{"compound": "amorphous multicomponent oxide with In, Ga and Zn cations in a mole ratio of 2:1:1", "system": "O atom (bonded to 1 Ga and 2 Zn; 3.04 Å from the defect) at an O vacancy holding two H (charge +2; as one H on metal and a hydroxyl; the missing O was bonded to 2 Ga and 1 Zn; nearest metals Ga at 1.8 Å, Ga at 1.9 Å, Zn at 2.1 Å, Ga at 2.5 Å and Ga at 3.7 Å)", "method": "r²SCAN", "remark": "such values missed their lab check; a learned potential made the glass", "quadrupole coupling C_Q of ¹⁷O [MHz]": 5.43, "field-gradient asymmetry η": 0.43}
{"compound": "amorphous multicomponent oxide with In, Ga and Zn cations in a mole ratio of 2:1:2", "system": "In atom (bonded to 5 O; 3.79 Å from the defect) at interstitial H (charge +1; as a hydroxyl; nearest metals In at 2.5 Å, Ga at 2.7 Å, In at 2.7 Å, In at 2.9 Å and Ga at 2.9 Å)", "method": "HSE06 on r2SCAN geometries", "remark": "such values missed their lab check, which had only other elements; a learned potential made the glass", "quadrupole coupling C_Q of ¹¹⁵In [MHz]": -168}
{"compound": "gas-phase dissociative electron attachment e⁻ + Ga(EtCp)Me2 → Ga(EtCp)Me⁻ (rearranged) + CH3", "method": "PBE0-D3(BJ)//ωB97X-D3(BJ)", "remark": "not checked against measurements", "thermochemical threshold energy at 0 K [eV]": 1.51}
{"compound": "4-formula-unit SrTiO₃ perovskite supercell with 1 Hf substituted for Ti", "system": "(001) film, +3% biaxial strain, space group P2, pseudocubic axes with a ≤ b, single domain, T = 0 K, constant strain", "method": "GGA-PBEsol", "remark": "the same calculation in r2SCAN+rVV10 missed its lab check; for one orientation of the dopants; the cell is polar, so this may be a frozen ferroelectric's response; its symmetry isn't settled; omits the quantum motion that keeps real SrTiO3 non-polar", "permittivity between fields of ±1 MV/cm (normal to the film)": 114, "polarization induced by 1 MV/cm (normal to the film) [μC/cm²]": 10.01, "energy density stored at 1 MV/cm (normal to the film) [J/cm³]": 3.49}